Computed values

Al3BP3Sb (Amm2) was studied in r²SCAN+D3(BJ), where its hole effective mass m_h* harmonically averaged over directions equals 0.284 m0.
Within PBEsol0, HfSH2 (R3m) is found to have a computed minimum direct energy gap of 1.688 eV.
Within DFT (PBEsol), Ta4BN (I-4m2) is found to have an enthalpy of formation of -0.58 eV atom⁻¹.
Within DFT (PBEsol), Ga2AlP2Bi (Imm2) (on the lattice of Ga2AlP2Sb) is found to have a nearest-neighbor distance averaged over all atoms of 2.393 Å and an average Bi-site bond length (4 nearest neighbors) of 2.661 Å.
Ag2In3 (P-3m1) was studied in DFT (r2SCAN), where its enthalpy of formation equals 0.00 eV atom⁻¹.
Within PBE0-1/3, AlVO4 (F-43m) is found to have a computed energy band gap of 6.69 eV.
La2IrAg (P4/mmm) was studied in hybrid DFT (HSE06), where its compression modulus equals 79 GPa.
Within DFT (r2SCAN), Cd2ZnF6 (P-3m1) is found to have an enthalpy of formation of -2.37 eV atom⁻¹.